First-principles data

* Cu₂CdSiS₄ (Pc, no. 7): GGA-PBEsol formation energy -0.55 eV per atom
* Pt₃Ge₂ (Cmcm, no. 63): LAK (remark: doubtful: it includes the strain energy of another functional's geometry) formation energy -0.40 eV per atom
* RbCoF6 (R-3m): LDA formation energy -2.27 eV per atom
* La3Zn2Ge (Cmmm): PET-OMat-S (machine-learned potential) formation energy -0.47 eV per atom
* MgGa₂SiO₆ (R3, no. 146): MACE-MPA-0 (machine-learned potential) formation energy -2.41 eV per atom
* WRu₂Zn (Fm3̄m, no. 225): r²SCAN formation energy -0.18 eV per atom
* Rh₂CuAl₃ (P3̄m1, no. 164): HSE formation energy -0.93 eV per atom
* η-Ti3N2 (R-3m): r²SCAN formation energy -1.68 eV per atom
* Ca₃Nb₂O₈ (R3̄m, no. 166): HSE formation energy -2.94 eV per atom
* Mg₂Ir₃Zn₃ (Amm2, no. 38): LDA (remark: doubtful: it includes the strain energy of another functional's geometry) formation energy -0.24 eV per atom
* CsEuS₂ (P6₃/mmc, no. 194): SevenNet-l3i5 (machine-learned potential) formation energy -1.53 eV per atom
* CsH2N (P1): PBEsol+SOC formation energy -0.40 eV per atom; vs observed: CsH2N (P4/nmm): formation enthalpy -28.2 kcal/mol, or -0.306 eV/atom (298 K)
* Li₂CuNi₅ (I4/mmm, no. 139): GGA-PBEsol formation energy 0.06 eV per atom
* bismuth vanadium tetraoxide (Pbcn, no. 60): r2SCAN+D3(BJ) formation energy -2.12 eV per atom
* Sc₂PtPd (P4/mmm, no. 123): HSE formation energy -1.23 eV per atom
* InGa₂PAs₂ (P3m1, no. 156): PET-MAD-S 1.6 (machine-learned potential) formation energy -0.40 eV per atom
* SnCl₃ (R3̄, no. 148): RPA@r2SCAN formation energy -1.00 eV per atom
* NbPtS3Se (P3m1): GGA-PBEsol (remark: doubtful: it includes the strain energy of another functional's geometry) formation energy -0.53 eV per atom
* CdSbP (I2₁2₁2₁, no. 24): SevenNet-l3i5 (machine-learned potential) formation energy -0.03 eV per atom
* V₄TeSe (Imma, no. 74): HSE06+D3(BJ) formation energy -0.38 eV per atom
* Ag₆Ga (C2/m, no. 12): rev-vdW-DF2 (remark: doubtful: it includes the strain energy of another functional's geometry) formation energy -0.01 eV per atom
* Sc₂Rh₄ZnGa (P4/mmm, no. 123): MS0 (remark: doubtful: it includes the strain energy of another functional's geometry) formation energy -0.92 eV per atom
* MgV₂S₄ (C2/m, no. 12): SevenNet-l3i5 (machine-learned potential) formation energy -1.08 eV per atom
* Ac₄AsPH₄Br₂ (C2/m, no. 12): GGA-PBEsol formation energy -1.28 eV per atom